Computed values

| crystal | symmetry | functional | first-step mass loss due to Se release [%] |
|---|---|---|---|
| Rb₇Ca₂Y₇Se₁₆ | R3m, No. 160 | r2SCAN+rVV10 | 43.1 |
| BaSc2Se4 | Cmcm | r2SCAN+rVV10 | 8.7 |
| ScInSe₂ | R3̄m, No. 166 | r²SCAN | 12.4 |
| K₂YScSe₄ | R3̄m, No. 166 | r2SCAN+rVV10 | 19.9 |
| ZnSc₂Se₄ | Fd3̄m, No. 227 | r2SCAN+rVV10 | 16.8 |
| RbSbSe₂ | P2₁/c, No. 14 | r2SCAN+rVV10 | 21.6 |
| Cs2BiSbSe4 | P21 | r2SCAN+rVV10 | 8.7 |
| CsInSe₂ | I4̄m2, No. 119 | r2SCAN+rVV10 | 19.5 |